Simulation summary

- amorphous InGaZnO4 of low density (5.53 g/cm³), O atom (bonded to 2 In, 1 Ga and 1 Zn; 3.25 Å from the defect) at an O vacancy (charge 0; the missing O was bonded to 2 In and 1 Ga; nearest metals Ga at 1.2 Å, In at 1.8 Å, In at 2.6 Å, Ga at 3.3 Å and Zn at 3.6 Å): LAK on r2SCAN geometries (remark: such values missed their lab check; a learned potential made the glass) ¹⁷O QCC (C_Q) -2.68 MHz